Within HSEsol, Bi16SnAu12La11 (P-4) is found to have a density ρ of 11.37 g/cm3 and a formation energy with respect to competing phases of 27 meV atom⁻¹.

Pt3Na2Sb (R-3m) was studied in r²SCAN, where its density ρ equals 11.04 g/cm3, its formation energy with respect to competing phases equals -2 meV atom⁻¹, its cohesive energy equals 4.14 eV per atom and its N(E_F) equals 0.32 per eV per atom.

Within r2SCAN+D4, Al7SbC32N16H32Br24 (C2) is found to have a density ρ of 2.71 g/cm3 and a formation energy with respect to competing phases of 208 meV atom⁻¹.

BaGe (Cmcm) was studied in r²SCAN, where its density ρ equals 5.27 g/cm3, its formation energy with respect to competing phases equals -30 meV atom⁻¹, its cohesive energy equals 3.67 eV per atom and its N(E_F) equals 0.22 per eV per atom.

Within r²SCAN, SnZnMg (F-43m) is found to have a density ρ of 5.35 g/cm3, a formation energy with respect to competing phases of 22 meV atom⁻¹, a cohesive energy of 2.26 eV per atom and a N(E_F) of 0.19 per eV per atom.

Within r²SCAN, PtYSi (Pnma) is found to have a density ρ of 9.28 g/cm3, a formation energy with respect to competing phases of 8 meV atom⁻¹, a cohesive energy of 6.11 eV per atom and a N(E_F) of 0.41 per eV per atom.

AlGa7Se20 (Cm) was studied in rev-vdW-DF2, where its density ρ equals 4.98 g/cm3 and its formation energy with respect to competing phases equals 20 meV atom⁻¹.

Within r²SCAN, Al2MgSe2S2 (R-3m) is found to have a density ρ of 3.16 g/cm3, a formation energy with respect to competing phases of 84 meV atom⁻¹ and a cohesive energy of 4.04 eV per atom.

YTeF (Cmcm) was studied in r²SCAN, where its density ρ equals 5.24 g/cm3, its formation energy with respect to competing phases equals 33 meV atom⁻¹ and its cohesive energy equals 5.33 eV per atom.

Chevrel-phase Mo6HgSe8 was studied in r²SCAN, where its density ρ equals 7.24 g/cm3, its formation energy with respect to competing phases equals 53 meV atom⁻¹ and its cohesive energy equals 4.18 eV per atom.

TlBaAg2Te4 (Cmcm) (no spin) was studied in r²SCAN, where its density ρ equals 7.08 g/cm3, its cohesive energy equals 3.04 eV per atom and its N(E_F) equals 0.195 per eV per atom.

Within r²SCAN, GdCo3GaB (P6/mmm) is found to have a density ρ of 8.96 g/cm3, a formation energy with respect to competing phases of 10 meV atom⁻¹, a cohesive energy of 4.92 eV per atom and a N(E_F) of 0.45 per eV per atom.

RbCu3O2 (P-3m1) was studied in r²SCAN, where its density ρ equals 4.38 g/cm3, its formation energy with respect to competing phases equals 11 meV atom⁻¹ and its cohesive energy equals 3.80 eV per atom.

Within r²SCAN, CaRh2Si2 (I4/mmm) is found to have a density ρ of 6.04 g/cm3, a formation energy with respect to competing phases of -115 meV atom⁻¹, a cohesive energy of 5.51 eV per atom and a N(E_F) of 0.28 per eV per atom.

TaPt2 (Immm) was studied in r²SCAN, where its density ρ equals 20.01 g/cm3, its formation energy with respect to competing phases equals 17 meV atom⁻¹, its cohesive energy equals 7.24 eV per atom and its N(E_F) equals 0.50 per eV per atom.

Within r2SCAN+rVV10, LaSe2 (P21/c) is found to have a density ρ of 6.32 g/cm3, a formation energy with respect to competing phases of -10 meV atom⁻¹ and a cohesive energy of 5.24 eV per atom.

Within r²SCAN, CuZn15Hf16O48 (P1) is found to have a density ρ of 8.28 g/cm3, a formation energy with respect to competing phases of 74 meV atom⁻¹ and a cohesive energy of 6.14 eV per atom.

Bi4GaIn3 (P-43m) was studied in r2SCAN+rVV10, where its density ρ equals 8.02 g/cm3, its formation energy with respect to competing phases equals 85 meV atom⁻¹, its cohesive energy equals 2.59 eV per atom and its N(E_F) equals 0.55 per eV per atom.

Within r²SCAN, VMg2N3 (Cmc21) is found to have a density ρ of 3.27 g/cm3, a formation energy with respect to competing phases of -116 meV atom⁻¹ and a cohesive energy of 4.90 eV per atom.

Within r2SCAN+U, o-MnLiO2 is found to have a density ρ of 4.23 g/cm3 and a formation energy with respect to competing phases of 10 meV atom⁻¹. In the lab, it shows a density of 4.2 g/cm³ (orthorhombic).

Hf2B3 (Cmcm) was studied in r2SCAN+rVV10, where its density ρ equals 11.74 g/cm3, its formation energy with respect to competing phases equals 6 meV atom⁻¹, its cohesive energy equals 7.44 eV per atom and its N(E_F) equals 0.23 per eV per atom.

In2SnTe (Cmcm) was studied in r2SCAN+rVV10, where its density ρ equals 6.87 g/cm3, its formation energy with respect to competing phases equals 151 meV atom⁻¹, its cohesive energy equals 2.88 eV per atom and its N(E_F) equals 0.36 per eV per atom.

CoHg11Mg4S16 (I-42m) was studied in r2SCAN+rVV10, where its density ρ equals 6.16 g/cm3, its formation energy with respect to competing phases equals 62 meV atom⁻¹ and its cohesive energy equals 2.74 eV per atom.

CdAg2GeTe4 (I-4) was studied in r2SCAN+rVV10, where its density ρ equals 5.97 g/cm3, its formation energy with respect to competing phases equals 6 meV atom⁻¹ and its cohesive energy equals 2.89 eV per atom.

Sr2F5 (R-3m) was studied in r2SCAN+rVV10, where its density ρ equals 4.33 g/cm3, its formation energy with respect to competing phases equals 68 meV atom⁻¹ and its cohesive energy equals 4.81 eV per atom.

cubic Laves phase Pt2Ca was studied in PBEsol, where its density ρ equals 13.00 g/cm3, its formation energy with respect to competing phases equals -113 meV atom⁻¹ and its N(E_F) equals 0.76 per eV per atom.

Nb2Ti3Ge3 (P63/mcm) was studied in r2SCAN+rVV10, where its density ρ equals 6.83 g/cm3, its formation energy with respect to competing phases equals 51 meV atom⁻¹, its cohesive energy equals 5.72 eV per atom and its N(E_F) equals 0.65 per eV per atom.

Mo2Y5LiO12 (Cm) was studied in r2SCAN+U, where its density ρ equals 5.47 g/cm3 and its formation energy with respect to competing phases equals 7 meV atom⁻¹.

Within r²SCAN, BaSeF6 (P1) is found to have a density ρ of 4.57 g/cm3, a formation energy with respect to competing phases of 21 meV atom⁻¹ and a cohesive energy of 3.91 eV per atom.

Ti23ZrZn12O60 (Cm) was studied in r²SCAN, where its density ρ equals 3.81 g/cm3, its formation energy with respect to competing phases equals 125 meV atom⁻¹ and its cohesive energy equals 5.95 eV per atom.

Within r²SCAN, SnZr3N2 (P63/mmc) is found to have a density ρ of 7.54 g/cm3, a cohesive energy of 6.44 eV per atom and a N(E_F) of 0.287 per eV per atom.

orthorhombic InAgS2 was studied in r2SCAN+rVV10, where its density ρ equals 4.91 g/cm3, its formation energy with respect to competing phases equals -10 meV atom⁻¹ and its cohesive energy equals 3.53 eV per atom. Measurements on InAgS2 (chalcopyrite, I-42d) find a density of 5 g/cm³ (low-temperature form).